Sb2Te3 [R-3m, #166], nanosheet, 2L / HSE06 hybrid DFT / IP: 4.8 eV
Ge3Si2C(010) [Cm, #8], d_slab = 5.4 Å / r2SCAN meta-GGA (remark: doubtful: it includes the strain energy of another functional's geometry) / surface energy per unit area: 1.2 J/m^2
HfZr(11-20) [P-6m2, #187], d_slab = 6.3 Å / r2SCAN meta-GGA / WF: 3.1 eV
TaNbP2(100) [Imm2, #44], d_slab = 8.3 Å / GGA-PBE / mean nearest-neighbour distance: 2.478 Å / slab thickness d between the centres of the outermost atoms: 6.695 Å / shortest interatomic contact: 2.385 Å
TaSi5C6 [P3m1, #156] / GGA-PBE / unit-cell parameter a: 3.134 Å / unit-cell parameter c: 15.71 Å
MoReS2Te2 [Imm2, #44], In replacing Re (In_Re), 1 of 4 replaced / GGA-PBE / energy of substitution: 1.1 eV
Mo3InTe3 [P6_3/m, #176] / PET-OMAD-S (machine-learned potential) / B_0: 37 GPa
PtSeTe [P3m1, #156] / GGA-PBEsol / unit-cell parameter a: 3.915 Å / unit-cell parameter c: 4.933 Å
Sb2Se2Te [R-3m, #166], nanosheet, 2L / r2SCAN+D3(BJ) / mean nearest-neighbour distance: 2.871 Å / thickness between the outermost atoms: 16.97 Å / mean interlayer d-spacing: 9.848 Å
HfSSe [P3m1, #156], biaxially strained by +1.5% in the (0001) plane / DFT-LDA / calculated maximum bandgap in the neighbourhood of the Fermi energy: 0.577 eV / calculated HOMO-LUMO gap: 0.577 eV
GaSb(100) [I-4m2, #119], d_slab = 11.1 Å / GGA-PBE / mean nearest-neighbour distance: 2.898 Å / slab thickness d between the centres of the outermost atoms: 9.208 Å / shortest interatomic contact: 2.893 Å
GaAl5N6 [P3m1, #156], O replacing N (O_N) (site 5 of 6), 1 of 24 replaced / PBE+D3 (remark: doubtful) / calculated maximum bandgap in the neighbourhood of the Fermi energy: 2.933 eV
SnGe2S6 [C2] / r2SCAN meta-GGA / average bond length from S to its 2 closest atoms: 2.295 Å
SnPtTe4 [P2/m, #10], neutral Pt antisite on the Sn site (Pt_Sn), 24-atom cell, chemical potentials of the pure elements / rev-vdW-DF2 / formation energy: -0.5 eV
CdZnTe2 [P3m1], (11-20) surface, 4.4 Å film / r2SCAN meta-GGA / calculated bandgap energy: 2.9 eV
SiGe2N4 [P2_1/m, #11] / BLYP / calculated bandgap energy: 3.0 eV